{"formula": "GaCoTe3", "sg": "No. 164", "case": "spin-orbit: if heavy", "xc": "Eliashberg theory (on r2SCAN's linear response, with PBEsol's spin-orbit correction)", "Tc (isotropic Migdal–Eliashberg) [K]": 0.2, "Tc (anisotropic Eliashberg, r2SCAN, any SOC correction included) [K]": 0.2, "electron-phonon coupling constant λ": 0.41, "Allen-Dynes logarithmic average frequency ωln (r2SCAN, any SOC correction included) [meV]": 10.9, "Sommerfeld constant from r2SCAN with any spin-orbit coupling correction included [mJ/(mol K²)]": 5.10, "r2SCAN London penetration depth λL in the clean limit, including any SOC correction [nm]": 101}
{"formula": "ScNb5Cu3", "sg": "P4/nmm", "case": "spin-orbit: if heavy", "xc": "isotropic Eliashberg theory in r2SCAN", "Tc (isotropic Migdal–Eliashberg) [K]": 7.9}
{"formula": "NaHg3", "sg": "P63/mmc", "case": "spin-orbit: if heavy", "xc": "Eliashberg theory (on r2SCAN's linear response, with PBEsol's spin-orbit correction)", "Tc (isotropic Migdal–Eliashberg) [K]": 2.0, "Tc (anisotropic Eliashberg, r2SCAN, any SOC correction included) [K]": 2.0, "electron-phonon coupling constant λ": 0.88, "Allen-Dynes logarithmic average frequency ωln (r2SCAN, any SOC correction included) [meV]": 3.8, "Sommerfeld constant from r2SCAN with any spin-orbit coupling correction included [mJ/(mol K²)]": 5.21, "r2SCAN London penetration depth λL in the clean limit, including any SOC correction [nm]": 51}
{"formula": "Mg5LiB10C2", "sg": "No. 38", "case": "spin-orbit: if heavy", "xc": "isotropic Eliashberg theory in r2SCAN", "Tc (isotropic Migdal–Eliashberg) [K]": 1.1}
{"formula": "MgLiNa2B6C6", "sg": "No. 149", "xc": "isotropic Eliashberg theory in r2SCAN", "Tc (isotropic Migdal–Eliashberg) [K]": 34.3}
{"formula": "In2Zr", "sg": "No. 141", "xc": "isotropic Eliashberg theory in r2SCAN", "Tc (isotropic Migdal–Eliashberg) [K]": 0.0}
{"formula": "AlGaTm", "sg": "No. 187", "xc": "isotropic Eliashberg theory in r2SCAN", "Tc (isotropic Migdal–Eliashberg) [K]": 0.3}
{"formula": "AlMo3Zr2", "sg": "No. 194", "case": "spin-orbit: if heavy", "xc": "isotropic Eliashberg theory in r2SCAN", "Tc (isotropic Migdal–Eliashberg) [K]": 2.1}
{"formula": "PS2", "sg": "No. 164", "case": "spin-orbit: if heavy", "xc": "isotropic Eliashberg theory in r2SCAN", "Tc (isotropic Migdal–Eliashberg) [K]": 11.2}
{"formula": "Ga5Zn5Mo4", "sg": "No. 65", "case": "spin-orbit: if heavy", "xc": "isotropic Eliashberg theory in r2SCAN", "Tc (isotropic Migdal–Eliashberg) [K]": 1.1}
{"formula": "TiHf3Te2", "sg": "No. 99", "case": "spin-orbit: if heavy", "xc": "Eliashberg theory (on r2SCAN's linear response, with PBEsol's spin-orbit correction)", "Tc (isotropic Migdal–Eliashberg) [K]": 0.0, "Tc (anisotropic Eliashberg, r2SCAN, any SOC correction included) [K]": 0.0, "electron-phonon coupling constant λ": 0.32, "Allen-Dynes logarithmic average frequency ωln (r2SCAN, any SOC correction included) [meV]": 14.0, "Sommerfeld constant from r2SCAN with any spin-orbit coupling correction included [mJ/(mol K²)]": 9.77, "λ × mean-squared phonon energy from r2SCAN (SOC correction included, if any) [meV²]": 98}
{"formula": "Al4Ba4Ge3Si", "sg": "No. 187", "case": "spin-orbit: if heavy", "xc": "isotropic Eliashberg theory in r2SCAN", "Tc (isotropic Migdal–Eliashberg) [K]": 9.5}
{"formula": "columbium carbide", "sg": "No. 194", "xc": "isotropic Eliashberg theory in r2SCAN", "Tc (isotropic Migdal–Eliashberg) [K]": 11.7, "experiment": "NbC (B1, Fm-3m): superconducting temperature = 11 K (near-stoichiometric, C/Nb 0.98-1.00)"}
{"formula": "Li2BC", "sg": "No. 160", "case": "spin-orbit: if heavy", "xc": "isotropic Eliashberg theory in r2SCAN", "Tc (isotropic Migdal–Eliashberg) [K]": 0.0}
{"formula": "Bi2Tl", "sg": "No. 191", "xc": "isotropic Eliashberg theory in PBEsol", "Tc (isotropic Migdal–Eliashberg) [K]": 4.5, "experiment": "superconducting temperature = 6.4 K"}
{"formula": "Zr6TiN6H2", "sg": "R-3m", "xc": "isotropic Eliashberg theory in r2SCAN", "Tc (isotropic Migdal–Eliashberg) [K]": 10.0}